{"compound": "an O vacancy near the interface of monoclinic HfO2(001) on amorphous SiO2", "system": "0.7 Å into the monoclinic HfO2 from interface 1", "method": "r²SCAN", "remark": "one site in one model; a metastable level in HSE06; the defect moves or rebonds away from this site; its rebonding leaves an atom further out short of a bond; the same calculation in HSE06 missed its lab check", "defect level (+1/0) measured from the valence band edge of monoclinic HfO₂ [eV]": 3.58}